Computed values

hydrogenated amorphous silicon nitride (SiN:H) with 20% H (modelled as Si44N62H26), reaction Si-H + NH3 → Si-NH2 + H2 of one molecule with one Si-H bond, at one 1.48 Å bond picked for a low transition state, with the attacked Si bonded to H at 1.48, N at 1.72, N at 1.73 and N at 1.75 Å, and the leaving H to 1 Si by rev-vdW-DF2 on r²SCAN+rVV10 geometries (remark: the same calculation in r2SCAN+rVV10 missed its lab check on reaction energies; the glass is a bond-switching model) → energy of reaction (referenced to the free gas and pristine glass, with the byproduct desorbed to the gas phase, negative when favorable) -0.69 eV
4H-carborundum, pair made of substitutional Ti on the Si site and the Si vacancy, 4H polytype, charge -2, spin 1, on the hexagonal site of Si and the quasi-cubic site of Si, about Cs symmetry, nucleus: Si with 4 C at 1.83 to 1.91 Å, 1.83 Å from the atom with the most spin, mean of 2 alike, the highest in isotropic coupling's size of 3 such by PBEsol on HSE06 geometries (remark: the isotropic part lacks core polarization) → ²⁹Si isotropic hyperfine coupling constant 9.72 MHz, A_dip(²⁹Si) (A∥ = A_iso + 2A_dip) 0.04 MHz
the reaction Ti(CH2)Cl3* → TiCl3* + CH2* on N/Ti-terminated TiN(100) by rev-vdW-DF2 (remark: this method puts whole depositions too far uphill) → reaction energy with each species adsorbed separately 1.49 eV
Zr-doped SrTiO₃ perovskite (6 Zr replacing Ti per 8 f.u.), one quasi-random cell, stress-free, space group P21 by r²SCAN+rVV10 (remark: not checked against measurements) → effective number of nearest neighbors around Zr 6, greatest distance of any Zr atom from its ideal site 0.03 Å, average Ti bond length 1.952 Å, minimum Ti bond distance d_min 1.838 Å, effective number of nearest neighbors around Ti 5.4, greatest distance of any Ti atom from its ideal site 0.14 Å
Si0.5Ge0.5(100)-(2×1), with one H on each dimer atom, reaction Si-H* + SiH3(NiPr2) → Si-SiH3* + HNiPr2 (ligand exchange on a hydrogen-ended surface), 1.22 nm² cell by ωB97M-V//r²SCAN+rVV10 (remark: not checked against measurements; one random arrangement of the alloy; the by-product is still bonded) → energy of the adsorbed products relative to the separated reactants, before desorption -0.05 eV, desorption energy of the gaseous product 0.10 eV
amorphous HfO2 with 6.7 OH per nm², surface Hf atom (bonded to 6 O, and to N of the adsorbate; 3.0 Å below the adsorbate-free surface's top heavy atom) beside reacted Sn(NMe2)4 (turned into C8H25N4Sn (with H from the slab, on Hf and O)), coverage 0.84 per nm² by r²SCAN ΔSCF on r²SCAN+rVV10 geometries (remark: its lab check passed, but had no case like this; one small patch, and a learned potential made the glass; its calibration, in a metal, may not carry over; other products may be lower; less sure for a transition metal in a compound) → Hf 4f7/2 core-level binding energy (CLBE, from the surface's pre-adsorption vacuum level, aligned to one measured peak) 20.92 eV
Ta2C (space group P-3m1), Al migration by the interstitial mechanism by HSE06 on r²SCAN geometries (remark: not checked against measurements; a hybrid on so coarse a k-mesh is unreliable in a metal) → migration energy in the (001) plane 3.70 eV
anatase titanium(IV) oxide, substitutional Re on the Ti site by r²SCAN with HSE06 band edges (remark: spin-orbit coupling matters here, and is left out; less sure for a partly filled d or f shell; the host's gap is unsure) → E(+3/+2) - E_VBM 2.28 eV, E_CBM - E(+3/+2) 1.35 eV, E(+2/+1) - E_VBM 2.63 eV, E_CBM - E(+2/+1) 1.00 eV, E(+1/0) - E_VBM 2.93 eV, donor ionization energy (+1/0) 0.70 eV
PO dissociation step (PO* → O* + P*) on IrSi(011) with Si termination in the b < a < c setting by optB88-vdW//rev-vdW-DF2 (remark: not checked against measurements) → reaction energy with each species adsorbed separately 1.38 eV
acac adsorbed on Al-terminated θ-CuAl2(001) precovered with 10.9 O per nm², 1.46 nm² cell, acac: acetylacetonate by rev-vdW-DF2 (remark: this method missed its lab check on clean surfaces; the surface itself rearranges; the layer has a lower arrangement that the search missed; may include a further rebuilding of the surface) → formation energy taking CH₄(g), H₂O(g) and H₂(g) as reference states 2.68 eV, change in adsorption energy relative to the clean surface (positive = weaker binding) 0.13 eV
gas-phase dissociative electron attachment e⁻ + AuMe(N2) → Au(N2) + CH3⁻ by CCSD(T)//ωB97X-D3(BJ) (remark: not checked against measurements; a ligand is only loosely held, with no true bond) → thermochemical reaction threshold ΔE(0 K) 3.15 eV
amorphous form of InGaZnO₄, O atom (of a hydroxyl; neighbours Zn at 1.96 Å (which has 4 O), Ga at 2.08 Å (5 O), Zn at 2.31 Å (5 O); H at 0.970 Å; 0.97 Å from the defect) at interstitial H (charge -1; as a hydroxyl; nearest metals Zn at 2.4 Å, Ga at 2.4 Å, Zn at 2.7 Å, In at 3.1 Å and In at 3.3 Å) by LAK on r²SCAN geometries (remark: such values missed their lab check; a learned potential made the glass; metals trap two of the electrons, and in HSE06 such forms are almost never as stable as charge +1; includes a lasting rearrangement of the glass) → C_Q(¹⁷O) -7.14 MHz, ηQ 0.25
Si(OH)₃-OSiH₃ (SiO₂ cluster model) + H₃PO₄ + H₃O⁺ at TS1 of aqueous Si-O bond cleavage, 3 further explicit waters, etchant at 1 mol/L, its parts already together, associative path; at this point: Si-O forms and 2 H transfers by ωB97M-V/SMD//B3LYP-D4 → bond order (Wiberg) of the Si–O linkage to the departing fragment 0.70, net atomic charge of the silicon centre from intrinsic atomic orbitals 1.89 e, IAO-derived partial atomic charge on the O being displaced -1.02 e, forming-bond Si–O Wiberg index 0.27
C-type scandium sesquioxide, diffusion of Sc-site B via Sc vacancies, path: the lowest for long-range travel, charge -3 by PBEsol (remark: not checked against measurements) → diffusion barrier 2.61 eV
gaseous SeMeBr⁺, doublet, cation of: bromo(methyl)selenium by ωB97X-D3(BJ) → net atomic charge of selenium in the Hirshfeld scheme 0.53 e, net Hirshfeld charge on the Me ligand 0.22 e, net atomic charge of bromine in the Hirshfeld scheme 0.25 e, Hirshfeld atomic spin population of selenium 0.71, Hirshfeld spin population ρs(CH₃) 0.06, Hirshfeld atomic spin population of bromine 0.23
amorphous Ga2O3, O atom (neighbours Ga at 1.84 Å (which has 4 O), Ga at 1.86 Å (3 O), Ga at 2.13 Å (5 O); 3.26 Å from the defect) at an O vacancy (charge +1; the missing O was bonded to 2 Ga; nearest metals Ga at 1.8 Å, Ga at 1.9 Å, Ga at 2.6 Å, Ga at 3.6 Å and Ga at 3.6 Å) by r2SCAN (remark: a learned potential made the glass; the structure isn't a minimum in HSE06; this form is never the stable one in HSE06) → s-like net spin within the atom's PAW radius 0.002 electrons, p-projected spin density integrated over the atomic PAW sphere 0.036 electrons
Si–O bond cleavage in SiH₂(OSiH₃)–OSiH₃ (HSQ cluster model) by HF₂⁻ in aqueous solution, 3 further explicit waters, etchant at 1 mol/L, associative path by ωB97M-V/SMD//B3LYP-D4 (remark: this method missed its lab check) → Gibbs free energy of activation ΔG‡ at 25 °C for the greatest climb from the reactants or any previously reached minimum 43.9 kJ/mol, log10 of the reaction rate per bond in 1/s from the Eyring equation at 25 °C with 1 M etchant 5.1, base-10 logarithm of the second-order rate constant per bond in L/(mol·s) from the Eyring equation at 25 °C and infinite dilution 5.1
surface-bound CH₂CHCHC on aluminum-terminated Al₃Ti(110) by rev-vdW-DF2 → smallest bond length between C of the adsorbate and Al of the surface 1.93 Å, smallest bond length between C of the adsorbate and Ti of the surface 2.21 Å, maximum C-C bond length within the adsorbate 1.43 Å, longest C-H bond length in the adsorbate 1.10 Å
Si substituting for Ti at the coincidence interface of C54 TiSi2(001) with Ta-terminated WC-type TaN(0001), one antisite atom per 1.38 nm², matched at 7:19 surface cells, rotated by 4.2°, TaN strained by -1.2% and -1.8%, with a the shortest axis and c the longest by PBEsol (remark: the same calculation in r2SCAN missed its lab check; an idealized interface, with no sites tried inside the TaN; the conductor would break within itself first) → Rice–Wang strengthening energy per antisite atom on the TaN fracture surface (positive if strengthening, negative if embrittling) -0.40 eV
amorphous Al₂O₃ film surface with an areal OH density of 7.2/nm², butanal adsorbed, 1.11 nm² cell, gas at 10 Pa by transition-state theory on rev-vdW-DF2//r²SCAN+rVV10 (remark: not checked against measurements; includes a surface proton's move; one patch of a glass that a learned potential made; the slab has a lower form) → log10(equilibrium coverage) of the molecularly adsorbed species at 250 °C, as a fraction of sites and with reactions neglected -4.8
Aurivillius-phase SrBi2Ta2O9 (space group Cmc21), Hf on Bi's site, with the pure elements as reservoirs by rev-vdW-DF2 with HSE06 band edges (remark: not checked against measurements) → energy of defect formation with the Fermi level at the gap centre -5.76 eV, ground-state defect charge for EF − EV = Eg/2 1 e
perovskite-structured CaHfO₃, (001) film at -2% biaxial strain, space group P21/m by LDA (remark: not checked against measurements) → strain energy referenced to the fully relaxed, stress-free cell 55.4 meV per formula unit, average in-plane stress (tensile positive) -7.5 GPa
amorphous In-Ga oxide (In:Ga = 1:1), Ga atom (bonded to 4 O; 3.82 Å from the defect) at an O vacancy (charge +2; the missing O was bonded to 3 In and 1 Ga; nearest metals In at 2.2 Å, Ga at 2.3 Å, In at 2.5 Å, In at 2.6 Å and Ga at 3.8 Å) by LAK on r²SCAN geometries (remark: such values missed their lab check; a learned potential made the glass) → ⁷¹Ga quadrupole coupling C_Q (eQV_zz/h) -22.0 MHz
P + Nb system (two neutral atoms in free space), lowest electronic state found, head-on collision, by centre-of-mass energy by scalar-relativistic ωB97M-V (remark: not checked against measurements) → internuclear separation at closest approach for E = 1 eV 1.679 Å, internuclear separation at closest approach for E = 3 eV 1.620 Å, internuclear separation at closest approach for E = 10 eV 1.482 Å, internuclear separation at closest approach for E = 30 eV 1.279 Å, internuclear separation at closest approach for E = 100 eV 1.021 Å, internuclear separation at closest approach for E = 300 eV 0.771 Å